Calculated properties

Within PBEsol, NbSiAs (space group P4/nmm, tetragonal) (+2% biaxial strain in the (001) plane) is found to have a c-axis resistivity–mean free path product of 43.73 10⁻¹⁶ Ω m², an E_strain of 13.54 meV/atom and an average in-plane stress (σxx + σyy)/2 (tensile > 0) of 6.491 GPa.
gamma-titanium aluminide (space group P4/mmm, tetragonal) was studied in r2SCAN, where its c-axis resistivity–mean free path product equals 10.73 10⁻¹⁶ Ω m².
Within PBEsol, ZrNbC2 (space group P4/mmm, tetragonal) (1 + 1 superlattice) is found to have a c-axis resistivity–mean free path product of 9.365 10⁻¹⁶ Ω m².
HfNbTiN3 (space group I4mm, tetragonal) (on the lattice of HfZrTiN3) was studied in r2SCAN, where its c-axis resistivity–mean free path product equals 82.21 10⁻¹⁶ Ω m².
Within r2SCAN, lanthanum nickel borocarbide (LaNi2B2C) (space group I4/mmm, tetragonal) is found to have a c-axis resistivity–mean free path product of 20.53 10⁻¹⁶ Ω m².
B2 PdCu (space group Pm-3m, cubic) (+2.4% biaxial strain in the (001) plane) was studied in PBEsol, where its c-axis resistivity–mean free path product equals 8.098 10⁻¹⁶ Ω m², its E_strain equals 4.806 meV/atom and its average in-plane stress (σxx + σyy)/2 (tensile > 0) equals 2.303 GPa.
Within r2SCAN, WB2 (space group R-3m) is found to have a c-axis resistivity–mean free path product of 6.524 10⁻¹⁶ Ω m².
Within PBE, hcp zinc is found to have a c-axis resistivity–mean free path product of 7.693 10⁻¹⁶ Ω m².
NiAs-type titanium arsenide was studied in PBEsol, where its c-axis resistivity–mean free path product equals 8.989 10⁻¹⁶ Ω m².
CaCu5 (space group P6/mmm, hexagonal) (on the lattice of CaPd5) was studied in r2SCAN, where its c-axis resistivity–mean free path product equals 7.247 10⁻¹⁶ Ω m².
Within PBEsol, NaAlSi (space group P4/nmm, tetragonal) (+1% biaxial strain in the (001) plane) (remark: doubtful) is found to have a c-axis resistivity–mean free path product of 542.0 10⁻¹⁶ Ω m².
Within r2SCAN, B11 TiAg (+3% biaxial strain in the (001) plane) is found to have a c-axis resistivity–mean free path product of 41.46 10⁻¹⁶ Ω m² and an average in-plane stress (σxx + σyy)/2 (tensile > 0) of 3.877 GPa.
ThCr2Si2-type BaPd2As2 was studied in r2SCAN, where its c-axis resistivity–mean free path product equals 10.96 10⁻¹⁶ Ω m².
YAuSn (space group P63mc) was studied in PBEsol, where its c-axis resistivity–mean free path product equals 140.9 10⁻¹⁶ Ω m².
hexagonal close-packed yttrium was studied in r2SCAN, where its c-axis resistivity–mean free path product equals 6.385 10⁻¹⁶ Ω m².
Within PBEsol, cubic rhenium trioxide (space group Pm-3m, cubic) (-3% biaxial strain in the (111) plane) is found to have a c-axis resistivity–mean free path product of 12.20 10⁻¹⁶ Ω m², an E_strain of 23.24 meV/atom and an average in-plane stress (σxx + σyy)/2 (tensile > 0) of -9.555 GPa.